First-principles data

| compound | space group | system | method | surface formation energy [J/m²] |
|---|---|---|---|---|
| Mn9Pd10Ge8 | Cm | (0 0 1) surface | r²SCAN | 1.05 |